We ran r2SCAN+rVV10 on Rb₄PoO (space group #63) and found that its mean Bader charge (Rb) is 0.74 e, its mean Bader charge (Po) is -1.46 e and its mean Bader charge (O) is -1.49 e.
When Sc₆In₂N (space group #225) is calculated with r2SCAN meta-GGA, the states at the Fermi level is 0.82 per eV per atom.
When SrNi₃Pd₄O₁₂ (space group #204) is calculated with r2SCAN+U, the magnetisation is 0.32 T and the spin polarisation at Fermi level is 77 %.
When Pt2Ge3 (space group P21/m) is calculated with r2SCAN meta-GGA, the elastic constant (C46) is 0.9 GPa.
When B2 PdZn is calculated with r2SCAN meta-GGA, the reflectance (450 nm) is 48 %, the reflectance (550 nm) is 49 %, the reflectance (633 nm) is 62 % and the reflectance (650 nm) is 65 %.
When Cs2CeInCl6 (space group Pmmn) is calculated with r2SCAN+U, the mean Bader basin volume (Cs) is 41.1 Å³, the mean Bader basin volume (Ce) is 19.8 Å³, the mean Bader basin volume (In) is 31.2 Å³ and the mean Bader basin volume (Cl) is 36.5 Å³.
We ran r2SCAN+U on AlCrSnO6 (space group P42nm) and found that its states at the Fermi level per eV per atom of its element (Al 3p) is 0.007, its states at the Fermi level per eV per atom of its element (Cr 3d) is 0.24, its states at the Fermi level per eV per atom of its element (Sn 5s) is 0.001, its states at the Fermi level per eV per atom of its element (Sn 5p) is 0.009 and its states at the Fermi level per eV per atom of its element (O 2p) is 0.046.
We ran r2SCAN meta-GGA on LaCu₂InSi (space group #129) and found that its colour CIELAB (L*) is 75, its colour CIELAB (a*) is -1, its colour CIELAB (b*) is 1 and its colour CIELAB (C*) is 2.
We ran r2SCAN meta-GGA on Ti₂Fe₂RhIrGa₂ (space group #115) and found that its mean Bader basin volume (Ti) is 8.8 Å³, its mean Bader basin volume (Fe) is 12.8 Å³, its mean Bader basin volume (Rh) is 18.1 Å³, its mean Bader basin volume (Ir) is 20.4 Å³ and its mean Bader basin volume (Ga) is 11.8 Å³.
We ran r2SCAN meta-GGA on Cu₂Au₈In (space group #12) and found that its mean interband ε2 from 800 to 2500 nm is 27.
We ran r2SCAN meta-GGA on Ru₂Rh₄Pt₃ (space group #12) and found that its reflectance (450 nm) is 76 %, its reflectance (550 nm) is 79 %, its reflectance (633 nm) is 80 % and its reflectance (650 nm) is 80 %.
We ran r2SCAN meta-GGA on La₈CoGa₃ (space group #186) and found that its quadrupole coupling size (Ga) is 7.62 MHz and its highest NQR line (Ga) is 3.97 MHz.
When AgZn₈ (space group #139) is calculated with r2SCAN meta-GGA, the computed band gap is 0.0 eV.
We ran HSE06 hybrid DFT on ZnTi₂(PO₄)₃ (space group #167) and found that its computed band gap is 0.5 eV.
We ran HSE06 hybrid DFT on Cd₂PtPuO₆ (space group #12) and found that its computed band gap is 1.6 eV.
We ran r2SCAN shifted to the HSE06 gap on LiBaPuO₅ (space group #15) and found that its refractive index at 589 nm (at 31° from a) is 2.15, its refractive index at 589 nm (along b) is 2.16 and its refractive index at 589 nm (at 54° from c) is 2.20.
When MgPd₂Au₂ (space group #12) is calculated with r2SCAN meta-GGA, the nearest neighbours (Mg–Pd) is 2.81 Å, the nearest neighbours (Pd–Au) is 2.81 Å, the nearest neighbours (Pd–Pd) is 2.82 Å and the nearest neighbours (Au–Au) is 2.83 Å.
When KY₂MnO₅ (space group #71) is calculated with r2SCAN with spin–orbit coupling, the magnetic anisotropy constant is 0.18 MJ/m³ and the magnetic anisotropy energy is 0.14 meV per magnetic atom.
When the 119Sn Mössbauer spectrum of Sr4FeSnO8 (space group P4/mmm) is calculated with r2SCAN meta-GGA, the isomer shift against CaSnO3 or SnO2 (Sn) is 0.01 mm/s, the quadrupole splitting (Sn) is 0.03 mm/s, the field gradient Vzz (Sn) is -0.31 ×10²¹ V/m² and the field gradient's asymmetry (Sn) is 0.00.
When FrSbO(OH)4 (space group P-1) is calculated with r2SCAN meta-GGA, the hole mass (at 14° from the normal to the ab plane) is 11 m_e and the hole mass (at 7° from [110]) is 18 m_e.
We ran HSE06 hybrid DFT on CaLaAuSe₃ (space group #63) and found that its computed least direct gap is 1.91 eV, its computed band gap with spin-orbit coupling is 1.85 eV and its computed least direct gap with spin-orbit coupling is 1.85 eV.
When TlAg₂TcBr₈ (space group #2) is calculated with r2SCAN+rVV10, the electrons per atom (filled shells, Tl 6s) is 1.6, the band centre from the Fermi level (filled shells, Tl 6s) is -5.09 eV, the electrons per atom (filled shells, Tl 6p) is 1.1, the electrons per atom (filled shells, Ag 4d) is 9.9, the band centre from the Fermi level (filled shells, Ag 4d) is -2.77 eV and the electrons per atom (filled shells, Tc 4d) is 5.4.
When Pb₂HgO₂BrCl (space group #8) is calculated with r2SCAN meta-GGA, the volume is 23 Å³ per atom.
When Sc₃CS₂ (space group #71) is calculated with r2SCAN meta-GGA, the resistivity times mean free path along worst axis is 21.3 ×10⁻¹⁶ Ω m².
We ran HSE06 hybrid DFT on C₁₀H₁₄Cu₂I₂N₄Se₂ (space group #14) and found that its computed band gap is 3.5 eV.
We ran r2SCAN shifted to the HSE06 gap on K₂InGaO₄ (space group #82) and found that its onset of direct absorption at 1 per μm is 3.86 eV, its computed onset above band gap is 0.04 eV, its onset of direct absorption at 10 per μm is 4.50 eV, its direct absorption at 589 nm is 0.00 per μm and its efficiency of an ideal solar cell 0.5 μm thick by direct absorption is 0.1 %.
When Gd₄Hf₃O₁₂ (space group #2) is calculated with r2SCAN meta-GGA, the elastic constant (C44) is 86.8 GPa, the elastic constant (C55) is 82.2 GPa, the elastic constant (C66) is 97.7 GPa, the elastic constant (C14) is -7.4 GPa, the elastic constant (C15) is 1.1 GPa and the elastic constant (C16) is 1.8 GPa.
When Y₂NiAu₃Al₄ (space group #115) is calculated with r2SCAN meta-GGA, the elastic constant (C11) is 166 GPa, the elastic constant (C12) is 71.4 GPa, the elastic constant (C13) is 97.6 GPa, the elastic constant (C33) is 162 GPa, the elastic constant (C44) is 40.3 GPa and the elastic constant (C66) is 37.1 GPa.
We ran r2SCAN meta-GGA on IrPt₃Ge₄ (space group #6) and found that its mean interband ε2 from 800 to 2500 nm is 20.
When K₄CaZn₃F₁₂ (space group #229) is calculated with r2SCAN meta-GGA, the mean Bader basin volume (K) is 18.6 Å³, the mean Bader basin volume (Ca) is 10.7 Å³, the mean Bader basin volume (Zn) is 8.4 Å³ and the mean Bader basin volume (F) is 14.4 Å³.
We ran r2SCAN+rVV10 on Na(NH3)2NH2 (space group C2221) and found that its electron mass (along b) is 0.40 m_e, its electron mass (along a) is 0.48 m_e and its electron mass (along c) is 0.53 m_e.
When PdPt2Au (space group R-3m) is calculated with r2SCAN meta-GGA, the resistivity times mean free path along worst axis is 9.75 ×10⁻¹⁶ Ω m² and the spin polarisation of current is 0.0 %.